First-principles data

compound  method  remark  log10 of the rate constant of the forward reaction in s⁻¹ at 200 °C  log10 of the rate constant of the forward reaction in s⁻¹ at 300 °C  log10 of the rate constant of the forward reaction in s⁻¹ at 400 °C  log10 of the reverse rate constant in s⁻¹ at 300 °C, per site at unit coverages
dissociation of adsorbed CH<sub>2</sub>NC into adsorbed CHNC and H on Ni(111)  harmonic transition-state theory on r2SCAN+rVV10//rev-vdW-DF2  the same calculation in rev-vdW-DF2 missed its lab check on barriers  8.1  8.7  9.2  8.8